First-principles data

Crystal; Space group; System; Theory; Result; measured
K2SCl4; I4/mmm; -; SevenNet-l3i5 (machine-learned potential); cell volume per atom 30.5 Å³ per atom; -
orthorhombic AuNCO; Cmcm; -; HLE17; conduction-band effective mass 1.22 m₀; -
trigonal Cs3RbNa2Sb2; P3m1; -; r2SCAN; "theoretical density 3.574 g/cm^3; avg. NN distance rNN 3.616 angstrom; cell parameter a 5.782 angstrom; ⟨d⟩ from the Sb site to its 3 NNs 3.338 angstrom"; -
tetragonal AgIn3P2Se2; P-4m2; -; PBEsol; wavenumber of the lowest-lying optical phonon at the Brillouin zone centre (negative if imaginary) 29.55 cm⁻¹; -
cubic LaYAuZn; F-43m; -; PBEsol; wavenumber of the lowest-lying optical phonon at the Brillouin zone centre (negative if imaginary) 60.12 cm⁻¹; -
tetragonal AgCd2InS4; I-42m; -; HSE06; calculated minimum direct energy gap 1.765 eV; -
fluorite-type CoSi2; Fm-3m; +2% biaxial strain in the (111) plane; r2SCAN; "cell parameter a 5.362 angstrom; theoretical density 4.963 g/cm^3; avg. NN distance rNN 2.300 angstrom; shortest bond length from Co to its first coordination sphere 2.300 angstrom; distance from cobalt to the furthest atom in its first coordination sphere 2.329 angstrom; strain perpendicular to the (111) plane -1.371 %"; "unstrained CoSi2 (CaF2 type (C1), Fm-3m): a = 5.367 Å (X-ray diffraction); unstrained CoSi2 (fluorite, Fm-3m): density = 4.94 g/cm³ (pycnometry)"
Ag2Ga2SeSTe2; C2; +1% biaxial strain in the (001) plane; MACE-MPA-0 (machine-learned potential); cell volume per atom 27.9 Å³ per atom; -